Calculated properties

Crystal  Space group  Functional  Remark  Alloy formation enthalpy from the Pm-3m parent compounds Ti4N and V4N [meV per atom]
Ti2V2N  No. 123  DFT (PBEsol)  doubtful: the cell and its end members may not have kept one structure  -6.013